First-principles data

At the PBEsol at r2SCAN's lattice level, a defect pair of C at the As position and an As vacancy (C_As–V_As) in B3 aluminium arsenide (Cs geometry, charge q = +2) (remark: the structure may be metastable in r2SCAN) shows an average C–Al bond length (3 bonds of the defect C, 64-site supercell, single k-point) of 1.996 angstrom.